DFT results

At the DFT (r2SCAN) level, a Ga atom (bonded to 4 O; to 5 O without the defect; 2.38 Å from the defect) at an O vacancy holding two H (charge 0; as two H on metals; the missing O was bonded to 3 In and 1 Ga; nearest metals In at 1.9 Å, In at 2.1 Å, Ga at 2.4 Å, In at 2.5 Å and In at 3.9 Å) in amorphous In-Ga-O with In:Ga = 1:1 (remark: such values missed their lab check; a learned potential made the glass) shows a ⁷¹Ga NMR quadrupolar coupling parameter C_Q of 26.9 MHz and an asymmetry parameter of the nuclear quadrupole interaction of 0.63.